Calculated properties

crystal  symmetry  case  method  remark  static dielectric constant  expt.
alpha-Na2MoO4  -  (001) biaxial strain, ε = +2%  r2SCAN  -  6.5  unstrained Na2MoO4 (Fd-3m): static permittivity 4.1 (ceramic, microwave, 13.394 GHz)
Cd2ZnS3  #44  pressurized to 1.5 GPa  PBE  doubtful  9.7  -
HfZrO3Te  #25  -  PBEsol  -  32.4  -
ordered AlP0.25As0.75  #25  (001) biaxial strain, ε = +3%  PBEsol  doubtful  11.7  -
Zr3GeO8  #12  -  PBE  -  60.9  -
NaLuO2  #141  (001) biaxial strain, ε = +1.5%  PBE  -  24.3  -
GaAlB2N4  #38  -  PBEsol  -  10.4  -
AlN  #187  pressurized to 3 GPa  r2SCAN  -  28.2  AlN (wurtzite, P63mc) at ambient pressure: static permittivity 8.5 (approximate)
TiSi5N8  #216  -  PBEsol  -  15.2  -
wurtzite ZnS  -  -  PBEsol  -  8.8  ZnS (sphalerite, F-43m): static permittivity 8.3 (at 10^12 Hz)
ScCu2InO4  #164  -  PBE  doubtful  11.9  -
wurtzite AlAs  #186  (10-10) biaxial strain, ε = +3.6%  PBEsol  doubtful  12.3  unstrained AlAs (zincblende, F-43m): static permittivity 10.1 (300 K)
Al4P2AsSb  #111  -  PBE  doubtful  11.8  -
wurtzite GaN  -  uniaxial strain ε = -2% along [0001]  PBEsol  -  10.2  unstrained GaN (hexagonal, P63mc): static permittivity 9 (298 K)
MgF2  #205  -  PBEsol  -  9.6  MgF2 (P42/mnm): static permittivity 5.5
hexagonal La2O2S  #164  (10-10) biaxial strain, ε = +2.4%  PBEsol  -  17.7  -